DFT results

- zero-bias junction of w-Al0.67Sc0.33N(0001) with Ti-terminated TiN(111) on both sides, 8 cation planes thick, ordered alloy with zigzag chains of the rarer cation, rock-salt TiN strained to fit the film, abrupt single-domain model, polarized from bottom to top, with one N vacancy in the layer of cation plane 3 from the bottom, one per 55 Å², neutral cell, planes counted from the interface that the polarization points away from: r2SCAN+rVV10 (remark: not checked against measurements; the electrode is strained by up to 5.6%) g(E_F) for cation layer 1 0.052 per eV per cation, g(E_F) for cation layer 2 0.017 per eV per cation, g(E_F) for cation layer 3 0.0040 per eV per cation, g(E_F) for cation layer 4 0.00023 per eV per cation, g(E_F) for cation layer 5 0.00019 per eV per cation, g(E_F) for cation layer 6 0.00087 per eV per cation
- IrO2/o-HfO2/IrO2 stack in short circuit ((001)-oriented Pca2_1 film, O-terminated (100) electrodes), 8 cation planes thick, rutile IrO2 strained to fit the film, abrupt single-domain model, polarization counted from cubic fluorite, polarized from bottom to top, with one O moved from the film's outermost layer into the electrode at the bottom interface, one per 79 Å², neutral cell, planes counted from the interface that the polarization points away from: r2SCAN+rVV10 (remark: not checked against measurements; the electrode is strained by up to 5.1%; the film became distorted at an interface) g(E_F) for cation layer 1 0.057 per eV per cation, g(E_F) for cation layer 2 0.0020 per eV per cation, g(E_F) for cation layer 3 0.00022 per eV per cation, g(E_F) for cation layer 4 1.7e-05 per eV per cation, g(E_F) for cation layer 5 1.6e-05 per eV per cation, g(E_F) for cation layer 6 0.00018 per eV per cation
- MFM capacitor at V = 0 (film: Pca21 ZrO2 (111), both electrodes: Co (0001)), 6 cation planes thick, hcp Co strained to fit the film, abrupt single-domain model, polarization counted from cubic fluorite, planes counted from the interface that the polarization points away from: r2SCAN+rVV10 (remark: not checked against measurements; an electrode reconstructed) g(E_F) for cation layer 1 0.039 per eV per cation, g(E_F) for cation layer 2 0.0022 per eV per cation, g(E_F) for cation layer 3 0.00015 per eV per cation, g(E_F) for cation layer 4 0.00025 per eV per cation, g(E_F) for cation layer 5 0.0039 per eV per cation, g(E_F) for cation layer 6 0.079 per eV per cation
- a shorted capacitor of wurtzite Al0.67Sc0.33N (0001) between Ta-ended TaN(111) electrodes, 8 cation planes thick, ordered alloy with zigzag chains of the rarer cation, rock-salt TaN strained to fit the film, abrupt single-domain model, polarized from bottom to top, with one N moved from the film's outermost layer into the electrode at the bottom interface, one per 55 Å², neutral cell, planes counted from the interface that the polarization points away from: r2SCAN+rVV10 (remark: not checked against measurements; the electrode is strained by up to 5.4%; an electrode reconstructed) g(E_F) for cation layer 1 0.036 per eV per cation, g(E_F) for cation layer 2 0.0033 per eV per cation, g(E_F) for cation layer 3 0.00043 per eV per cation, g(E_F) for cation layer 4 7.9e-05 per eV per cation, g(E_F) for cation layer 5 0.00017 per eV per cation, g(E_F) for cation layer 6 0.0011 per eV per cation
- shorted capacitor of wurtzite Al0.67Sc0.33N (0001) on Mo(110) and under Ru(0001), 8 cation planes thick, ordered alloy with zigzag chains of the rarer cation, bcc Mo and hcp Ru strained to fit the film, abrupt single-domain model, polarized away from the top interface, planes counted from the interface that the polarization points away from: r2SCAN+rVV10 (remark: not checked against measurements) g(E_F) for cation layer 1 0.027 per eV per cation, g(E_F) for cation layer 2 0.0027 per eV per cation, g(E_F) for cation layer 3 0.00039 per eV per cation, g(E_F) for cation layer 4 8.9e-05 per eV per cation, g(E_F) for cation layer 5 0.00028 per eV per cation, g(E_F) for cation layer 6 0.0014 per eV per cation
- MFM capacitor at V = 0 (film: Pca21 Hf0.5Zr0.5O2 (001), both electrodes: W (110)), 8 cation planes thick, ordered alloy, bcc W strained to fit the film, abrupt single-domain model, polarization counted from cubic fluorite, with Sr in place of all the outermost cations and 1 O removed for each outermost cation at its top interface, polarized toward the top interface, planes counted from the interface that the polarization points away from: r2SCAN+rVV10 (remark: not checked against measurements; the film became distorted at an interface) g(E_F) for cation layer 1 0.090 per eV per cation, g(E_F) for cation layer 2 0.0045 per eV per cation, g(E_F) for cation layer 3 0.00021 per eV per cation, g(E_F) for cation layer 4 1.7e-05 per eV per cation, g(E_F) for cation layer 5 3e-05 per eV per cation, g(E_F) for cation layer 6 0.00022 per eV per cation
- a shorted capacitor of tetragonal (P4mm) BaTiO3 (001) between Pt(001) electrodes, 17 cation planes thick, ending in BaO, at -3% biaxial strain, fcc Pt strained to fit the film, abrupt single-domain model, planes counted from the interface that the polarization points away from: r2SCAN+rVV10 (remark: not checked against measurements) g(E_F) for cation layer 1 0.016 per eV per cation, g(E_F) for cation layer 2 0.011 per eV per cation, g(E_F) for cation layer 3 0.00017 per eV per cation, g(E_F) for cation layer 4 0.00066 per eV per cation, g(E_F) for cation layer 5 6.4e-06 per eV per cation, g(E_F) for cation layer 6 3.7e-05 per eV per cation